Computed values

With r2SCAN, we obtain for the substitutional Ag-F pair (both on Cu sites) in cubic copper (space group Fm-3m) (108-site supercell, pair separation 3.02 Å, lattice-site separation 3.57 Å, 4 common host neighbors) (remark: this method missed its lab check on indium's pairs in Cu and Ag) an E<sub>bind</sub> (> 0 attractive, < 0 repulsive) of 0.038 eV.

Calculations on a Ga dangling bond (backed by three N) near the interface of Al2O3 on Al0.25Ga0.75N(0001) (0.9 Å into the Al0.25Ga0.75N from interface 1, the Ga face, (0001), of Al0.25Ga0.75N against Al2O3, total charge 0, reaction: Ga-H + HF → Ga-F + H2) with r2SCAN + harmonic transition-state theory (remark: one path at one site in one model; an end point may not be fully relaxed; the products have a lower arrangement; only H's modes are counted, with one too many at the saddle; no tunnelling; not checked against measurements) yield a deuterium kinetic isotope effect (k<sub>H</sub>/k<sub>D</sub>) for the backward reaction at 125 °C of 1.2 and a deuterium kinetic isotope effect (k<sub>H</sub>/k<sub>D</sub>) for the backward reaction at 400 °C of 1.2.

With LAK on r2SCAN geometries, we obtain for an In atom (neighbours O at 2.11, 2.12, 2.16, 2.19, 2.19 and 2.32 Å; nearest metal Zn at 2.97 Å; 3.42 Å from the defect) at interstitial H (charge 0; as H on metal; nearest metals Zn at 1.7 Å, In at 2.1 Å, Zn at 3.0 Å, Zn at 3.3 Å and In at 3.4 Å) in a-In-Zn-O (cation ratio In:Zn = 2:1) (remark: a learned potential made the glass; the structure isn't a minimum in HSE06; the isotropic part lacks core polarization; this form is never the stable one in HSE06) an isotropic hyperfine constant A<sub>iso</sub> of ¹¹⁵In of -40.9 MHz, an A<sub>min</sub>(¹¹⁵In) (hyperfine principal value of smallest magnitude) of -40.4 MHz, a ¹¹⁵In HFCC (intermediate-magnitude principal component) of -40.6 MHz and a largest-magnitude eigenvalue of the In-115 hyperfine matrix of -41.6 MHz.

With r2SCAN+rVV10, we obtain for initially bare InP(110), after adsorbing 4.1 Cl per nm² (1.47 nm² cell) (remark: a rebuilt layer, which a real surface needn't reach; this method missed its lab check on level shifts) a ΔE<sub>vac</sub> vs. the unmodified surface (referenced to the potential deep in the slab) of 1.30 eV.